Q: What does r2SCAN give for orthorhombic TiRhCu (No. 62)?
A: The Ti 3d electron count per atom (filled states) is 2.8, the titanium 3d band centre (filled states only, Fermi level at zero) is -2.48 eV, the Rh 4d electron count per atom (filled states) is 8.4, the rhodium 4d band centre (filled states only, Fermi level at zero) is -3.19 eV, the Cu 3d electron count per atom (filled states) is 9.7 and the copper 3d band centre (filled states only, Fermi level at zero) is -3.25 eV.

Q: What does r2SCAN+U give for rhombohedral InTi₂(PO₄)₃ (No. 167)?
A: The shortest P–O distance is 1.53 Å, the shortest Ti–O distance is 1.93 Å and the shortest In–O distance is 2.82 Å.

Q: What does r2SCAN give for Pd4Ag3Zn2 (C2/m)?
A: The mean imaginary dielectric constant ε₂ due to interband transitions at wavelengths of 800 to 2500 nm is 19.

Q: What does r2SCAN+rVV10 give for CsAmCl3 (P4/mbm)?
A: The Cs 5p electron count per atom (filled states) is 6.0, the centroid of the occupied Cs 5p PDOS (E_VBM = 0) is -10.39 eV, the Am 6d electron count per atom (filled states) is 1.0, the centroid of the occupied Am 6d PDOS (E_VBM = 0) is -5.81 eV, the Am 5f electron count per atom (filled states) is 7.0 and the centroid of the occupied Am 5f PDOS (E_VBM = 0) is -0.31 eV.

Task: estimate the r2SCAN result for trigonal CaScRuO₆ (No. 163).
Answer: atomic volume 12.9 Å³/atom

Task: estimate the r2SCAN+rVV10 result for triclinic C₈H₈O₂ (No. 2).
Answer: shortest H–O distance 1.01 Å, shortest C–H distance 1.08 Å, shortest C–O distance 1.24 Å and shortest C–C distance 1.38 Å

Task: estimate the r2SCAN+rVV10 result for orthorhombic In₂Se (No. 63).
Answer: elastic constant C44 10.9 GPa, elastic constant C55 14.8 GPa and elastic constant C66 45.0 GPa

Q: What does r2SCAN give for Fe2ZnC (R3m)?
A: The maximum ρλ over the transport axes is 17.1 ×10⁻¹⁶ Ω m² and the current spin polarization is 49 %.

Q: What does r2SCAN give for rhombohedral Mn₃CoSi₄ (No. 146)?
A: The atomic volume is 11.5 Å³/atom.

Q: What does r2SCAN give for Pd4Au3Pb (I4/mmm)?
A: The Pd 4d partial density of states at the Fermi level per eV per Pd atom is 0.32, the Au 5d partial density of states at the Fermi level per eV per Au atom is 0.14, the Pb 6s partial density of states at the Fermi level per eV per Pb atom is 0.072 and the Pb 6p partial density of states at the Fermi level per eV per Pb atom is 0.55.

Q: What does r2SCAN give for hexagonal TiNi₄Pt (No. 191)?
A: The reflectance at a wavelength of 450 nm is 62 %, the reflectance at a wavelength of 550 nm is 65 %, the reflectance at a wavelength of 633 nm is 66 % and the reflectance at a wavelength of 650 nm is 65 %.

Task: estimate the r2SCAN+rVV10 result for tetragonal Sr₂SnSb₄ (No. 115).
Answer: absorption cross section per unit volume of a small sphere in water from 400 to 700 nm 13 μm²/μm³ and absorption cross section per unit volume of a small sphere in water from 700 to 1350 nm 9.8 μm²/μm³